At the HISS level, TiIr (space group Cmmm) shows an electronic density of states near the Fermi level (within about 0.4 eV) of 0.267 states/eV per atom.
At the DFT-r2SCAN level, trigonal HfN6Nb2Ru3 (space group P312) shows an electronic density of states near the Fermi level (within about 0.4 eV) of 0.458 states/eV per atom.
At the DFT-PBEsol level, TiRu5 (space group Amm2) shows an electronic density of states near the Fermi level (within about 0.4 eV) of 1.098 states/eV per atom and an ω_max(Γ) of the simulation cell of 266.8 cm-1.
According to WC, tetragonal AlNbZr (space group I4/mmm) has an electronic density of states near the Fermi level (within about 0.4 eV) of 0.846 states/eV per atom.
At the v2-sregTM level, orthorhombic C3Ge8Sn (space group Pmm2) shows an electronic density of states near the Fermi level (within about 0.4 eV) of 0.185 states/eV per atom.
According to HSEsol, monoclinic AsIn4NSb2 (space group Pm) has an electronic density of states near the Fermi level (within about 0.4 eV) of 0.079 states/eV per atom and an excess enthalpy over a mechanical mixture of Pmm2 In4NSb3 and Pmm2 In4NAs3 of 0.115 meV/atom.
According to DFT-r2SCAN, tetragonal Ge3Nb4Se4Si (space group I-42m) has an electronic density of states near the Fermi level (within about 0.4 eV) of 0.422 states/eV per atom.
According to DFT-PBEsol, tetragonal PdRuSi (space group P4/nmm) has an electronic density of states near the Fermi level (within about 0.4 eV) of 0.989 states/eV per atom and an ω_max(Γ) of the simulation cell of 423.5 cm-1.